DFT results

Task: estimate the HISS+SOC result for a 2D form of HfP2O6F2 (space group P-3m1) (1 monolayer).
Answer: ionization potential 9.99 eV

Q: What does LDA give for a neutral Se vacancy (site 1 of 2) in a sheet of Mo2SSe2Te (36-atom cell, from the pure elements) (remark: doubtful: it includes the strain energy of another functional's geometry)?
A: The formation energy is 3.16 eV.

Q: What does r²SCAN+rVV10 give for a neutral Co vacancy in MnCo2Al intermetallic (space group P4/mmm) (32-site supercell)?
A: The density of states within about 0.4 eV of the Fermi level is 0.617 states/eV per atom, the spin polarisation near the Fermi level is 10.91 %, the net spin moment of the cell is 35.78 μB and the largest spin moment on one atom is 3.286 μB.

Q: What does BLYP give for ScFeIrRh intermetallic (space group F-43m)?
A: The density of states within about 0.2 eV of the Fermi level is 0.701 states/eV per atom, the mean Fermi velocity is 2.660 10⁵ m/s, the spin polarisation near the Fermi level is -60.16 % and the largest spin moment on one atom is 3.135 μB.

Q: What does LDA give for a film with its surfaces parallel to the (110) planes of PbZrF6 (lead zirconium fluoride) (thickness ~9 Å, Br replacing the outermost F atoms)?
A: The ionization potential is 7.15 eV.

Q: What does r2SCAN give for an As-on-Ge substitution (4-fold site) in La2Au4GaGe3 (lanthanum gold gallium germanide) (space group C222) (on 1 of 9 sublattice sites)?
A: The density of states within about 0.4 eV of the Fermi level is 0.343 states/eV per atom.

Task: estimate the HSE06 result for MgZnGe4O10 (space group C2).
Answer: mean distance from Mg to its 5 nearest neighbours 2.045 Å and mean distance from Zn to its 5 nearest neighbours 2.059 Å

Task: estimate the r2SCAN result for the (001) surface of CaIrP (space group P213) (9.2 Å film).
Answer: surface energy 1.46 J/m²

Q: What does optB88-vdW give for a 2D form of SnPt2Se6 (tin platinum selenide) (space group P-31m) (1 monolayer)?
A: The formation energy is -0.28 eV per atom.

Task: estimate the HSE06 result for the (110) face of LaYAgZn intermetallic (space group P4mm) (7.7 Å slab) (remark: doubtful: it includes the strain energy of another functional's geometry).
Answer: surface energy 0.95 J/m²

Q: What does vdW-DF-cx give for the (010) face of Hf2O (hafnium oxide) (space group Pnnm) (8.5 Å slab)?
A: The density of states within about 0.2 eV of the Fermi level is 0.986 states/eV per atom.

Q: What does HSE06 give for the (110) face of In2PBi (space group I-42d) (4.5 Å slab)?
A: The electron affinity is 3.28 eV.

Task: estimate the r²SCAN+D3(BJ) result for Hf2Ti3N4 (hafnium titanium nitride) (space group P-3m1).
Answer: density of states within about 0.4 eV of the Fermi level 0.435 states/eV per atom

Q: What does HSE06 give for an Y-on-La substitution in RbK2LaBr6 (rubidium potassium lanthanum bromide) (space group R3) (on 1 of 4 sublattice sites)?
A: The calculated widest gap near the Fermi level is 5.822 eV and the calculated gap between filled and empty levels is 5.822 eV.

Task: estimate the r2SCAN result for Cd substituting for Si in fluorite-type CoSi2 (space group Fm-3m) (6.25% Cd).
Answer: lattice constant a 5.373 Å, mean distance from the doped site to its 4 nearest neighbours 2.446 Å and change in volume per atom 3.333 %

Q: What does rVV10 give for a 2D form of WSnS4 (tungsten tin sulfide) (space group Pmmn) (1 monolayer)?
A: The work function is 6.04 eV.

Task: estimate the PBEsol result for La4FeCuCo2Ge8 (space group Cm).
Answer: density 7.542 g/cm³, mean distance to the nearest neighbour 2.540 Å, lattice constant a 8.525 Å, lattice constant b 8.439 Å, lattice constant c 8.676 Å and β of the conventional cell 104.2 °

Task: estimate the r2SCAN result for TiCoGa2 (space group Cmcm).
Answer: formation energy -0.40 eV per atom

Q: What does r2SCAN give for a Se-on-N substitution in Al6C3N2 (space group R-3m) (on 1 of 8 sublattice sites)?
A: The substitution energy is 3.36 eV.

Q: What does PBEsol give for the (110) face of CaNiIn4 intermetallic (space group Cmcm) (4.2 Å slab)?
A: The work function is 3.91 eV.

Q: What does PBEsol give for a neutral Ge-on-Pt antisite defect (next to 12 Pt) in Pt7Ge (platinum germanide) (space group Fm-3m) (32-atom simulation cell, Pt-rich chemical potentials)?
A: The formation energy is 0.65 eV.

Q: What does HSE06 give for the (100) surface of BaGa2Ge2 (space group I4/mmm) (13.4 Å film) (remark: doubtful)?
A: The density of states within about 0.2 eV of the Fermi level is 0.368 states/eV per atom.

Q: What does LDA give for the (101) face of NiGe4 (nickel germanide) (space group P4/nbm) (7.6 Å slab) (remark: doubtful: it includes the strain energy of another functional's geometry)?
A: The surface energy is 0.74 J/m².

Q: What does vdW-DF give for a neutral Ca-on-Cu antisite defect (5-fold site) in CaCu2P2 (calcium copper phosphide) (space group P4/nmm) (30-atom host supercell, chemical potentials taken from the elemental phases) (remark: doubtful: it includes the strain energy of another functional's geometry)?
A: The formation energy is 1.47 eV.